Simulation summary

| Crystal | Space group | Case | Method | Remark | Result |
|---|---|---|---|---|---|
| Pd$_{4}$RuSc$_{5}$ | P4/mmm | neutral Pd vacancy (site 2 of 2), relative to the pure elements, supercell of 40 atoms | OFR2 | doubtful: it includes the strain energy of another functional's geometry | defect formation enthalpy ΔH$_{f}$ 2.3 eV |
| Rb$_{2}$HOBr | P2$_{1}$/m | (010) surface, film 11.0 angstroms in thickness | DFT-HSE06 | - | height difference between the highest and lowest nuclei in the film 9.977 Å; shortest interatomic contact 0.957 Å |